r2SCAN+rVV10 gives AlY3Se6 (space group Cmc21) a lattice contribution to the thermal conductivity at 300 K, maximized over direction (Boltzmann equation, r2SCAN functional) of 2.76 W/mK. r²SCAN gives MgHgSi2P4 (space group I-4) an average volume per atom of 20.9 Å³ per atom. r2SCAN+U gives T′-La438 a density ρ of 6.87 g/cm³ and a ΔE vs. competing phases of 122 meV/atom. r2SCAN, for the best-conducting or the mean polarisation gives CoFe7 (space group Im-3m) (remark: above a zero of ε1 at 2.04 eV that is too damped to count) an Epl of the lowest plasmon mode (best-conducting or average polarization) of 7.04 eV. r²SCAN predicts that Sn3Ba (space group P63/mmc) has a density ρ of 6.34 g/cm³, a ΔE vs. competing phases of 26 meV/atom, an E_coh of 3.42 eV atom⁻¹ and a density of states at the Fermi energy of 0.40 per eV per atom. optB88-vdW predicts that ScBiTe3 (space group R3m) has a ΔHf of -0.73 eV atom⁻¹. r²SCAN gives W2Ba3O9 (space group R-3c) a shear modulus G of 26 GPa and a Young modulus of 69 GPa. linear response in r2SCAN gives LaTc2Ge2 (space group C2/m) a r2SCAN electron-phonon coupling strength of 0.45. r²SCAN gives HgNa2SiTe4 (space group I-4) a density ρ of 4.59 g/cm³, a ΔE vs. competing phases of 39 meV/atom and an E_coh of 2.57 eV atom⁻¹. r2SCAN, with independent particles predicts that MoMn2B4 (space group Immm) has a film k at 193 nm of 2.17 and a real part of the film's complex refractive index at 193 nm of 2.25. r²SCAN predicts that Al2Co3Hf (space group P-3m1) has a ΔHf of -0.51 eV atom⁻¹. HSE06 gives BeTl2Cl4 (space group Pnma) a theoretical direct gap Eg^dir of 5.05 eV and a theoretical band gap with SOC of 4.63 eV. HSE06 with spin-orbit coupling gives LiCa4B3N6 (space group Im-3m) a m*_DOS,e (n side) of 0.41 m0 and a theoretical excess of the smallest direct bandgap over the fundamental bandgap of 0.84 eV. Boltzmann equation in r2SCAN+U predicts that UNiBa2O6 (space group Fm-3m) has a relative contribution of phonon coherences to the lattice thermal conductivity at 300 K (BTE, r2SCAN+U) of 8.20 % and a mean relative phonon linewidth at 300 K (r2SCAN+U) of 2.5 %. r²SCAN predicts that HfCs2Te3O12 (space group R-3m) has a theoretical band gap of 2.34 eV. r2SCAN+U predicts that Ca14CuHgO16 (space group Pmmm) has an average volume per atom of 13.6 Å³ per atom. r²SCAN gives a Pt3Y5(11-22) slab (space group P63/mcm) an E_surf of 1.01 J/m2. r2SCAN+U gives Ni3BiLi2O8 (space group R-3) a phonon mean free path at 50% cumulative lattice thermal conductivity at 300 K (BTE, r2SCAN+U) of 49.9 nm and a Γ_4ph/Γ_total of heat-carrying phonons at 300 K (r2SCAN+U, BTE) of 7.8 %. r²SCAN gives HgGeN2 (space group Pna21) a density ρ of 9.25 g/cm³, a ΔE vs. competing phases of 382 meV/atom and an E_coh of 3.20 eV atom⁻¹. PBEsol, for the best-conducting or the mean polarisation predicts that cubic perovskite MoBaO3 (wavelength: 633, thickness: 10) has an Epl of the lowest plasmon mode (best-conducting or average polarization) of 2.28 eV. r2SCAN+rVV10 predicts that defect chalcopyrite cadmium indium selenide has a K0 of 33 GPa. r²SCAN predicts that Hf5N2 (space group C2/c) has an average volume per atom of 16.5 Å³ per atom. r2SCAN, from the optical spectrum gives ZrCuSn (space group Pnma) a free-carrier plasma frequency ωp of 3.18 eV. r²SCAN gives ZnRh (space group Pm-3m) (spin-orbit: if heavy) an electrical resistivity due to phonon scattering at 300 K in the direction of highest conductivity (r²SCAN plus any spin-orbit coupling correction) of 4.70 micro-ohm cm, a maximum-to-minimum directional resistivity ratio from r2SCAN with any spin-orbit coupling correction of 1.00, a ρph(77 K) from Ziman's formula (r2SCAN, with any SOC correction) of 0.84 micro-ohm cm, a phonon-limited TCR at 300 K (r2SCAN, including any SOC correction) of 0.354 % per K, a r2SCAN Drude scattering time τ of electrons at 300 K, including any SOC correction of 19.6 fs and a bare plasma frequency from the r2SCAN functional, after any correction for spin-orbit effects of 7.30 eV. r2SCAN+rVV10 gives an Ag4BaTe3(102) slab (space group P4/mmm) an ionization potential of 4.25 eV. HSE06 gives In2Ca3O6 (space group Pbam) a theoretical band gap of 3.94 eV. Boltzmann equation in r2SCAN predicts that AlGd3O (space group Pm-3m) (remark: without scattering by electrons or spins; metallic, and in good metals electrons carry most of the heat; the lattice part leaves out scattering by electrons, so may be too high) has a ratio of maximum to minimum directional lattice thermal conductivity at 300 K from the Boltzmann transport equation with the r2SCAN functional of 1.00, a r2SCAN phonon thermal conductivity κph in the direction of poorest heat conduction at 300 K of 7.30 W/mK and an isotropic average of the lattice thermal conductivity tensor at 300 K (Boltzmann transport, r2SCAN meta-GGA) of 7.31 W/mK. r2SCAN+U predicts that NiTeO4 (space group I41md) has an average volume per atom of 10.9 Å³ per atom. r²SCAN predicts that Cu2Y (space group Imma) has a fully quasi-harmonic mean linear thermal expansivity at T = 300 K computed with r2SCAN of 17.7 ppm/°C and an absolute ratio of negative- to positive-Grüneisen mode contributions to thermal expansion at 300 K, calculated with r²SCAN of 0.00 %. r²SCAN gives CaTi2Rh3 (space group P4/mmm) an average volume per atom of 16.6 Å³ per atom. r2SCAN+rVV10 predicts that a Ga2Ag2TeS3(20-1) slab (space group C2) has an E_surf of 0.51 J/m2. r²SCAN gives TiHf3C4 (space group R-3m) a density ρ of 10.99 g/cm³, a ΔE vs. competing phases of 34 meV/atom, an E_coh of 7.80 eV atom⁻¹ and a density of states at the Fermi energy of 0.12 per eV per atom.